DFT results

* orthorhombic Mg₄NiIn in Immm: r2SCAN resistivity at 300 K of a square wire 8 nm wide in r2SCAN, with any correction for spin-orbit coupling 29.1 μΩ cm, Drude lifetime of the electrons at 300 K in r2SCAN, with any correction for spin-orbit coupling 16.7 fs, phonon-limited resistivity at 77 K by Ziman's formula in r2SCAN, with any correction for spin-orbit coupling 2.53 μΩ cm, plasma energy in r2SCAN, with any correction for spin-orbit coupling 4.50 eV, rise of the phonon-limited resistivity with temperature at 300 K in r2SCAN, with any correction for spin-orbit coupling 0.359 % per K, ratio of the highest to the lowest resistivity by direction in r2SCAN, with any correction for spin-orbit coupling 1.56
* orthorhombic Sr₂Ni₅Zn₅ in Pmmm: r2SCAN resistivity at 300 K of a square wire 8 nm wide in r2SCAN, with any correction for spin-orbit coupling 12.5 μΩ cm, Drude lifetime of the electrons at 300 K in r2SCAN, with any correction for spin-orbit coupling 15.5 fs, phonon-limited resistivity at 77 K by Ziman's formula in r2SCAN, with any correction for spin-orbit coupling 2.85 μΩ cm, plasma energy in r2SCAN, with any correction for spin-orbit coupling 4.37 eV, rise of the phonon-limited resistivity with temperature at 300 K in r2SCAN, with any correction for spin-orbit coupling 0.355 % per K, ratio of the highest to the lowest resistivity by direction in r2SCAN, with any correction for spin-orbit coupling 4.18